Compound & Space group & System & Functional & Remark & Result \\
\hline
neutral H loss channel in DEA to gaseous HSCH2CH2SH leaving HSCHCH2SH⁻ as a loosely bound complex & - & parent molecule: 1,2-ethanedithiol & PBE0-D3(BJ)//ωB97X-D3(BJ) & not checked against measurements & thermochemical threshold energy at 0 K 1.47 eV \\
the gas-phase ligand exchange Al(CH3)2Cl + SiH2Cl2 → AlH(CH3)Cl + SiHCl2CH3 & - & - & ωB97M-V//ωB97X-D3(BJ) & not checked against measurements & reaction enthalpy at 298 K -11.4 kJ/mol; Gibbs energy of reaction at 100 °C and 1 bar -11.9 kJ/mol; Gibbs energy of reaction at 200 °C and 1 bar -12.5 kJ/mol; Gibbs energy of reaction at 300 °C and 1 bar -13.2 kJ/mol; Gibbs energy of reaction at 400 °C and 1 bar -14.0 kJ/mol \\
aqueous conversion of [Cu(NH3)(H2O)4]²⁺ (square pyramidal, doublet) to [Cu(NH3)(H2O)5]²⁺ (octahedral, doublet) & - & balanced with H2O(l) & ωB97M-V/SMD//B3LYP-D4 with 12 explicit outer waters and a learned potential's vibrations & not checked against measurements; unsure by about 10 kJ/mol & standard Gibbs energy change at 25 °C 8.0 kJ/mol \\
amorphous oxide of Ga and Zn in the atomic ratio 1:1 & - & Zn atom (bonded to 4 O; 3.31 Å from the defect) at interstitial H (charge -1; as H on metal; nearest metals Zn at 1.7 Å, Zn at 1.8 Å, Ga at 2.5 Å, Zn at 3.1 Å and Ga at 3.3 Å) & r2SCAN & not checked against measurements; a learned potential made the glass; usually not the lowest form at this charge; without the cell's charged background, about 0.2 eV higher per unit of positive charge; with the core hole its sign may differ & initial-state Zn 1s binding-energy shift (relative to its element's mean in the defect-free film) 0.05 eV; initial-state Zn 1s binding-energy shift (relative to the same atom without the defect) -0.14 eV \\
loss of the CH3C(O)CHC(CH2)O ligand from Ru(CH3C(O)CHC(CH2)O)* to the Ru(10-11) surface, leaving Ru* & - & - & RPBE//rev-vdW-DF2 & this method puts whole depositions too far uphill & reaction energy (each species adsorbed separately) -0.18 eV \\
amorphous InGaZnO4 generated with a cooling rate of 270 K/ps & - & H atom (neighbours Ga at 1.79 Å (which has 5 O), In at 1.97 Å (5 O); nearest O at 2.45 and 2.56 Å) at an O vacancy holding one H (charge 0; as H on metal; the missing O was bonded to 2 In and 1 Ga; nearest metals In at 2.0 Å, Zn at 2.2 Å, Zn at 2.6 Å, Zn at 2.7 Å and Ga at 2.9 Å) & r2SCAN & not checked against measurements; a learned potential made the glass; it may ionize in a larger cell & isotropic ¹H hyperfine coupling 32 MHz; principal ¹H hyperfine value (smallest in size) 30.2 MHz; principal ¹H hyperfine value (middle in size) 31.3 MHz; principal ¹H hyperfine value (largest in size) 34.3 MHz \\
dissociative electron attachment to gas-phase ZnCl(OSiH3) yielding Zn(OSiH3)⁻ + Cl & - & - & CCSD(T)//ωB97X-D3(BJ) & not checked against measurements & thermochemical threshold energy at 0 K 2.42 eV \\
HfZrO4 & Pc & defect pair of a nitrogen atom occupying an oxygen lattice site and the oxygen vacancy, polar orthorhombic phase, Hf and Zr in alternate (001) planes, charge 0, spin 1/2, on the O site with 1 Hf and 2 Zr at a mean 2.11 Å and the O site with 2 Hf and 2 Zr at a mean 2.19 Å, about C1 symmetry, nucleus: O with 2 Zr at 2.14 to 2.16 Å and 2 Hf at 2.14 to 2.28 Å, 2.16 Å from the atom with the most spin & r²SCAN on HSE06 geometries & in a test radical the isotropic part was over 25% off the all-electron value & isotropic ¹⁷O hyperfine coupling a -16.2 MHz; axial ¹⁷O hyperfine coupling b (A∥ = a + 2b) -2.23 MHz \\
antipolar Pbca Hf0.5Zr0.5O2 with a cation-site Sn fraction of 6.25% and an uncompensated O-site vacancy fraction of 3.12% & - & zero external stress, random alloy modelled by one Hf15Zr15Sn2O62 SQS & r²SCAN+rVV10 & not checked against measurements & energy relative to the polar Pca21 phase -11.6 meV per formula unit \\
first intermediate species in the splitting of the Si–O linkage of Si(OSiH3)2(OH)–OH (a molecular cluster model of SiO2) by HF attack in water & - & 3 further explicit waters, etchant at 1 mol/L, associative path; at this point: adduct & B3LYP-D4/C-PCM & - & Si-O distance (bond to the leaving group) 1.686 Å; Si-F distance (new bond) 1.746 Å; angle between the new bond and the bond to the leaving group 90 degrees \\
4H-SiC & P6_3mc & gadolinium atom occupying a silicon lattice site, 4H, Si(k) site, q = -1, defect concentration 1×10²⁰ cm⁻³, free-carrier scattering neglected, directionally averaged & r²SCAN + T-matrix and Boltzmann transport & this method missed its lab check on dopants that give free carriers & lattice thermal conductivity at 300 K (with only the defect's mass change) 151 W/(m K) \\
baddeleyite-type (P21/c) ZrO2 with Sn substituting 6.25% of the cations and uncompensated vacancies on 1.56% of the O sites & - & zero external stress, random alloy modelled by one Zr30Sn2O63 SQS & r²SCAN+rVV10 & - & mean Born effective charge of Sn 4.00 e; mean Born effective charge of Zr 5.31 e; mean Born effective charge of O -2.66 e \\
Al_4 cluster on the clean W-terminated WC(0001) surface & - & most stable flat-lying geometry & r²SCAN+rVV10 & - & shortest Al-Al distance within the cluster 2.54 Å; shortest distance to a surface W atom 2.55 Å; net Hirshfeld spin moment on the cluster 0.0 μB; adhesion energy against the free cluster frozen in this shape (positive if bound) 11.51 eV \\
reaction Mo((CH3)3CN)2* + O* → Mo(CH3C(CH2)(CH3)N)((CH3)3CN)* + OH* on Mo(321) & - & - & optB88-vdW//rev-vdW-DF2 & the same calculation in rev-vdW-DF2 missed its lab check & activation barrier from the separately adsorbed reactants 1.23 eV \\
gas-phase ion-pair formation e⁻ + SnCl2(SMe2) → SnCl2⁻ + Me2S⁺ + e⁻ & - & - & r²SCAN-D4//ωB97X-D3(BJ) & not checked against measurements & thermochemical threshold energy at 0 K 7.63 eV \\
Se substituting for S in free-standing monolayer 2H-MoS2 & - & - & r²SCAN+rVV10 & a lower bound, as the guest's own compounds aren't counted; not checked against measurements & formation energy when neutral (Mo-rich, with Se from solid Se) -1.02 eV; formation energy when neutral (S-rich, with Se from solid Se) 0.36 eV \\